am-Ga2O3, Ga atom (neighbours O at 1.85, 1.88, 1.90 and 1.96 Å; nearest metal Ga at 2.99 Å; 3.76 Å from the defect) at an O vacancy (charge +1; the missing O was bonded to 3 Ga; nearest metals Ga at 1.7 Å, Ga at 1.7 Å, Ga at 1.8 Å, Ga at 3.7 Å and Ga at 3.7 Å) by r²SCAN (remark: not checked against measurements; a learned potential made the glass; this method's Ga and In couplings were 30 to 70% too small in two measured radicals; the isotropic part lacks core polarization; this form is never the stable one in HSE06) => isotropic hyperfine parameter for ⁶⁹Ga 119 MHz, ⁶⁹Ga hyperfine tensor principal component with the smallest absolute value 115 MHz, ⁶⁹Ga hyperfine coupling A_yy (intermediate-magnitude principal value) 116 MHz, principal ⁶⁹Ga HFCC (largest in magnitude) 127 MHz
amorphous In-Ga-Zn oxide (In:Ga:Zn = 1:1:2), Ga atom (neighbours O at 1.84, 1.85, 1.85 and 1.89 Å; nearest metal Ga at 3.14 Å; 2.69 Å from the defect) at interstitial H (charge 0; as H on metal; nearest metals Zn at 1.7 Å, Zn at 2.3 Å, In at 2.7 Å, Ga at 2.7 Å and Zn at 3.0 Å) by HSE06 on r²SCAN geometries (remark: a learned potential made the glass; this method's Ga and In couplings were 30 to 70% too small in two measured radicals; the isotropic part lacks core polarization; this form is never the stable one in HSE06) => isotropic hyperfine parameter for ⁶⁹Ga -25.0 MHz, ⁶⁹Ga hyperfine tensor principal component with the smallest absolute value -24.5 MHz, ⁶⁹Ga hyperfine coupling A_yy (intermediate-magnitude principal value) -25.1 MHz, principal ⁶⁹Ga HFCC (largest in magnitude) -25.3 MHz
amorphous In-Ga-Zn-O (In:Ga:Zn = 1:3:6), Ga atom (neighbours O at 1.81, 1.81, 1.87 and 1.99 Å; nearest metal Zn at 2.87 Å; 5.68 Å from the defect) at an O vacancy holding one H (charge 0; as H on metal; the missing O was bonded to 1 Ga and 3 Zn; nearest metals Ga at 1.8 Å, Zn at 1.9 Å, Zn at 2.2 Å, Zn at 2.7 Å and Zn at 3.3 Å) by r²SCAN (remark: not checked against measurements; a learned potential made the glass; this method's Ga and In couplings were 30 to 70% too small in two measured radicals; the isotropic part lacks core polarization; this form is never the stable one in HSE06) => isotropic hyperfine parameter for ⁶⁹Ga 81.0 MHz, ⁶⁹Ga hyperfine tensor principal component with the smallest absolute value 58.0 MHz, ⁶⁹Ga hyperfine coupling A_yy (intermediate-magnitude principal value) 62.0 MHz, principal ⁶⁹Ga HFCC (largest in magnitude) 123 MHz
amorphous Ga-Zn oxide (Ga:Zn = 1:5), Ga atom (neighbours O at 1.83, 1.84 and 1.89 Å; nearest metal Zn at 2.96 Å; 1.78 Å from the defect) with the most spin in its sphere at an O vacancy (charge +1; the missing O was bonded to 1 Ga and 2 Zn; nearest metals Ga at 1.8 Å, Zn at 1.9 Å, Zn at 2.6 Å, Zn at 2.8 Å and Zn at 2.9 Å) by HSE06 on r²SCAN geometries (remark: not checked against measurements; a learned potential made the glass; this method's Ga and In couplings were 30 to 70% too small in two measured radicals; the isotropic part lacks core polarization; this form is never the stable one in HSE06) => isotropic hyperfine parameter for ⁶⁹Ga 1762 MHz, ⁶⁹Ga hyperfine tensor principal component with the smallest absolute value 1693 MHz, ⁶⁹Ga hyperfine coupling A_yy (intermediate-magnitude principal value) 1694 MHz, principal ⁶⁹Ga HFCC (largest in magnitude) 1899 MHz
am-InGaZnO4, Ga atom (neighbours O at 1.84, 1.84 and 1.88 Å; nearest metal Zn at 2.93 Å; 1.91 Å from the defect) with the most spin in its sphere at an O vacancy (charge +1; the missing O was bonded to 1 In, 1 Ga and 2 Zn; nearest metals Ga at 1.9 Å, Zn at 2.3 Å, In at 2.4 Å, Zn at 2.4 Å and In at 3.6 Å) by LAK on r²SCAN geometries (remark: not checked against measurements; a learned potential made the glass; it may ionize in a larger cell; the isotropic part lacks core polarization; this form is never the stable one in HSE06) => isotropic hyperfine parameter for ⁶⁹Ga 2521 MHz, ⁶⁹Ga hyperfine tensor principal component with the smallest absolute value 2446 MHz, ⁶⁹Ga hyperfine coupling A_yy (intermediate-magnitude principal value) 2446 MHz, principal ⁶⁹Ga HFCC (largest in magnitude) 2671 MHz
amorphous In-Ga-Zn oxide (In:Ga:Zn = 1:3:2), Ga atom (neighbours O at 1.81, 1.84, 1.86 and 1.87 Å; nearest metal Ga at 3.11 Å; 4.71 Å from the defect) at an O vacancy holding one H (charge 0; as H on metal; the missing O was bonded to 2 Ga and 1 Zn; nearest metals Ga at 1.6 Å, Ga at 1.9 Å, Zn at 2.2 Å, Ga at 3.2 Å and Ga at 3.3 Å) by HSE06 on r²SCAN geometries (remark: not checked against measurements; a learned potential made the glass; this method's Ga and In couplings were 30 to 70% too small in two measured radicals; the isotropic part lacks core polarization; this form is never the stable one in HSE06) => isotropic hyperfine parameter for ⁶⁹Ga 41.6 MHz, ⁶⁹Ga hyperfine tensor principal component with the smallest absolute value 39.1 MHz, ⁶⁹Ga hyperfine coupling A_yy (intermediate-magnitude principal value) 39.7 MHz, principal ⁶⁹Ga HFCC (largest in magnitude) 46.0 MHz
amorphous In-Ga-Zn-O (In:Ga:Zn = 1:2:1), metal with the most spin at an O vacancy holding one H (charge 0; with one electron trapped on metals) by HSE06 on r²SCAN geometries (remark: not checked against measurements; a learned potential made the glass; this method's Ga and In couplings were 30 to 70% too small in two measured radicals; the isotropic part lacks core polarization; such forms are almost never the stable ones; some sites may ionize in a larger cell) => isotropic ⁶⁹Ga hyperfine coupling (highest of 5 sites where that is Ga) 2580 MHz, scatter (1σ) of the isotropic ⁶⁹Ga hyperfine coupling (over 5 sites where that is Ga) 594 MHz
amorphous Ga-Zn oxide (Ga:Zn = 1:1), Ga atom (neighbours O at 1.81, 1.87 and 1.92 Å; nearest metal Zn at 2.79 Å; 2.84 Å from the defect) with the most spin in its sphere at an O vacancy holding one H (charge 0; as H on metal; the missing O was bonded to 2 Ga and 1 Zn; nearest metals Zn at 1.8 Å, Ga at 1.9 Å, Zn at 2.5 Å, Ga at 2.8 Å and Ga at 3.3 Å) by r²SCAN (remark: not checked against measurements; a learned potential made the glass; this method's Ga and In couplings were 30 to 70% too small in two measured radicals; the isotropic part lacks core polarization; this form is never the stable one in HSE06) => isotropic hyperfine parameter for ⁶⁹Ga 2621 MHz, ⁶⁹Ga hyperfine tensor principal component with the smallest absolute value 2546 MHz, ⁶⁹Ga hyperfine coupling A_yy (intermediate-magnitude principal value) 2548 MHz, principal ⁶⁹Ga HFCC (largest in magnitude) 2768 MHz
amorphous Ga-Zn oxide (Ga:Zn = 2:1), Ga atom (neighbours O at 1.81, 1.82, 1.84 and 1.87 Å; nearest metal Ga at 3.04 Å; 6.08 Å from the defect) at an O vacancy holding one H (charge 0; as H on metal; the missing O was bonded to 3 Ga; nearest metals Ga at 1.5 Å, Ga at 2.0 Å, Ga at 2.7 Å, Zn at 2.8 Å and Zn at 3.4 Å) by LAK on r²SCAN geometries (remark: not checked against measurements; a learned potential made the glass; the isotropic part lacks core polarization; this form is never the stable one in HSE06) => isotropic hyperfine parameter for ⁶⁹Ga 73.4 MHz, ⁶⁹Ga hyperfine tensor principal component with the smallest absolute value 70.0 MHz, ⁶⁹Ga hyperfine coupling A_yy (intermediate-magnitude principal value) 70.5 MHz, principal ⁶⁹Ga HFCC (largest in magnitude) 79.5 MHz
amorphous Ga-Zn oxide (Ga:Zn = 5:1), Ga atom (neighbours O at 1.81, 1.84 and 1.86 Å; nearest metal Ga at 2.84 Å; 1.74 Å from the defect) with the most spin in its sphere at an O vacancy holding one H (charge 0; as H on metal; the missing O was bonded to 3 Ga; nearest metals Ga at 1.6 Å, Ga at 1.7 Å, Ga at 1.9 Å, Zn at 3.2 Å and Ga at 3.3 Å) by r²SCAN (remark: not checked against measurements; a learned potential made the glass; this method's Ga and In couplings were 30 to 70% too small in two measured radicals; the isotropic part lacks core polarization; this form is never the stable one in HSE06) => isotropic hyperfine parameter for ⁶⁹Ga 1633 MHz, ⁶⁹Ga hyperfine tensor principal component with the smallest absolute value 1571 MHz, ⁶⁹Ga hyperfine coupling A_yy (intermediate-magnitude principal value) 1572 MHz, principal ⁶⁹Ga HFCC (largest in magnitude) 1755 MHz
amorphous In-Ga-Zn-O (In:Ga:Zn = 1:4:1), Ga atom (neighbours O at 1.82, 1.82 and 1.91 Å; nearest metal Ga at 3.13 Å; 1.73 Å from the defect) with the most spin in its sphere at an O vacancy (charge +1; the missing O was bonded to 3 Ga; nearest metals Ga at 1.7 Å, Ga at 2.0 Å, Ga at 2.1 Å, Ga at 2.8 Å and Ga at 3.4 Å) by LAK on r²SCAN geometries (remark: not checked against measurements; a learned potential made the glass; the isotropic part lacks core polarization; this form is never the stable one in HSE06) => isotropic hyperfine parameter for ⁶⁹Ga 2042 MHz, ⁶⁹Ga hyperfine tensor principal component with the smallest absolute value 1964 MHz, ⁶⁹Ga hyperfine coupling A_yy (intermediate-magnitude principal value) 1966 MHz, principal ⁶⁹Ga HFCC (largest in magnitude) 2197 MHz
amorphous In-Ga-Zn-O (In:Ga:Zn = 1:1:4), Ga atom (neighbours O at 1.82, 1.86 and 1.90 Å; nearest metal In at 3.02 Å; 1.74 Å from the defect) with the most spin in its sphere at an O vacancy (charge +1; the missing O was bonded to 1 In, 1 Ga and 1 Zn; nearest metals Ga at 1.7 Å, In at 2.1 Å, Zn at 2.4 Å, In at 3.5 Å and In at 3.5 Å) by LAK on r²SCAN geometries (remark: not checked against measurements; a learned potential made the glass; it may ionize in a larger cell; the isotropic part lacks core polarization; this form is never the stable one in HSE06) => isotropic hyperfine parameter for ⁶⁹Ga 1767 MHz, ⁶⁹Ga hyperfine tensor principal component with the smallest absolute value 1705 MHz, ⁶⁹Ga hyperfine coupling A_yy (intermediate-magnitude principal value) 1711 MHz, principal ⁶⁹Ga HFCC (largest in magnitude) 1885 MHz
amorphous gallium zinc oxide with an atomic Ga:Zn ratio of 1:2, Ga atom (neighbours O at 1.83, 1.87 and 1.88 Å; H at 1.65 Å; nearest metal Zn at 2.83 Å; 1.65 Å from the defect) at an O vacancy holding one H (charge 0; as H on metal; the missing O was bonded to 1 Ga and 3 Zn; nearest metals Ga at 1.8 Å, Zn at 2.1 Å, Zn at 2.2 Å, Zn at 3.0 Å and Ga at 3.3 Å) by r²SCAN (remark: not checked against measurements; a learned potential made the glass; this method's Ga and In couplings were 30 to 70% too small in two measured radicals; the isotropic part lacks core polarization; this form is never the stable one in HSE06) => isotropic hyperfine parameter for ⁶⁹Ga 79.5 MHz, ⁶⁹Ga hyperfine tensor principal component with the smallest absolute value 74.9 MHz, ⁶⁹Ga hyperfine coupling A_yy (intermediate-magnitude principal value) 75.1 MHz, principal ⁶⁹Ga HFCC (largest in magnitude) 88.5 MHz
amorphous indium gallium oxide with an atomic In:Ga ratio of 1:2, Ga atom (neighbours O at 1.84, 1.93, 1.93 and 1.95 Å; nearest metal Ga at 3.03 Å; 1.9 Å from the defect) at an O vacancy (charge +1; the missing O was bonded to 1 In and 2 Ga; nearest metals In at 1.9 Å, Ga at 1.9 Å, Ga at 2.3 Å, Ga at 3.1 Å and Ga at 3.7 Å) by HSE06 on r²SCAN geometries (remark: not checked against measurements; a learned potential made the glass; this method's Ga and In couplings were 30 to 70% too small in two measured radicals; the isotropic part lacks core polarization; this form is never the stable one in HSE06) => isotropic hyperfine parameter for ⁶⁹Ga 849 MHz, ⁶⁹Ga hyperfine tensor principal component with the smallest absolute value 814 MHz, ⁶⁹Ga hyperfine coupling A_yy (intermediate-magnitude principal value) 816 MHz, principal ⁶⁹Ga HFCC (largest in magnitude) 919 MHz
amorphous indium gallium oxide with an atomic In:Ga ratio of 1:5, Ga atom (neighbours O at 1.78, 1.81 and 1.81 Å; H at 1.88 Å; nearest metal In at 3.06 Å; 1.88 Å from the defect) at an O vacancy holding two H (charge +1; as H2; the missing O was bonded to 1 In and 2 Ga; nearest metals Ga at 1.9 Å, Ga at 2.2 Å, In at 2.4 Å, Ga at 3.3 Å and Ga at 3.6 Å) by r²SCAN (remark: not checked against measurements; a learned potential made the glass; this method's Ga and In couplings were 30 to 70% too small in two measured radicals; the isotropic part lacks core polarization; this form is never the stable one in HSE06) => isotropic hyperfine parameter for ⁶⁹Ga 212 MHz, ⁶⁹Ga hyperfine tensor principal component with the smallest absolute value 187 MHz, ⁶⁹Ga hyperfine coupling A_yy (intermediate-magnitude principal value) 193 MHz, principal ⁶⁹Ga HFCC (largest in magnitude) 255 MHz
amorphous In-Ga-Zn-O (In:Ga:Zn = 2:3:1), Ga atom (neighbours O at 1.84, 1.86, 1.94 and 1.96 Å; nearest metal In at 2.99 Å; 2.01 Å from the defect) at an O vacancy (charge +1; the missing O was bonded to 1 In and 2 Ga; nearest metals Ga at 1.8 Å, Ga at 2.0 Å, In at 2.3 Å, Ga at 3.4 Å and Zn at 3.6 Å) by r²SCAN (remark: not checked against measurements; a learned potential made the glass; this method's Ga and In couplings were 30 to 70% too small in two measured radicals; the isotropic part lacks core polarization; this form is never the stable one in HSE06) => isotropic hyperfine parameter for ⁶⁹Ga 200 MHz, ⁶⁹Ga hyperfine tensor principal component with the smallest absolute value 184 MHz, ⁶⁹Ga hyperfine coupling A_yy (intermediate-magnitude principal value) 188 MHz, principal ⁶⁹Ga HFCC (largest in magnitude) 227 MHz
amorphous In-Ga-Zn-O (In:Ga:Zn = 2:1:2), Ga atom (neighbours O at 1.79, 1.86, 1.91 and 1.93 Å; nearest metal Zn at 2.88 Å; 3.27 Å from the defect) at interstitial H (charge 0; as H on metal; nearest metals Zn at 1.7 Å, Zn at 2.0 Å, In at 3.1 Å, Ga at 3.1 Å and Zn at 3.3 Å) by r²SCAN (remark: a learned potential made the glass; the structure isn't a minimum in HSE06; this method's Ga and In couplings were 30 to 70% too small in two measured radicals; the isotropic part lacks core polarization; this form is never the stable one in HSE06) => isotropic hyperfine parameter for ⁶⁹Ga -32.6 MHz, ⁶⁹Ga hyperfine tensor principal component with the smallest absolute value -31.6 MHz, ⁶⁹Ga hyperfine coupling A_yy (intermediate-magnitude principal value) -32.5 MHz, principal ⁶⁹Ga HFCC (largest in magnitude) -33.7 MHz
amorphous In-Ga-Zn-O (In:Ga:Zn = 3:1:2), Ga atom (neighbours O at 1.85, 1.87 and 1.89 Å; nearest metal Zn at 2.89 Å; 1.78 Å from the defect) with the most spin in its sphere at an O vacancy holding one H (charge 0; as H on metal; the missing O was bonded to 3 In and 1 Ga; nearest metals Zn at 1.7 Å, Ga at 1.8 Å, In at 2.5 Å, Zn at 2.9 Å and Zn at 3.5 Å) by r²SCAN (remark: not checked against measurements; a learned potential made the glass; this method's Ga and In couplings were 30 to 70% too small in two measured radicals; the isotropic part lacks core polarization; this form is never the stable one in HSE06) => isotropic hyperfine parameter for ⁶⁹Ga 1537 MHz, ⁶⁹Ga hyperfine tensor principal component with the smallest absolute value 1474 MHz, ⁶⁹Ga hyperfine coupling A_yy (intermediate-magnitude principal value) 1476 MHz, principal ⁶⁹Ga HFCC (largest in magnitude) 1660 MHz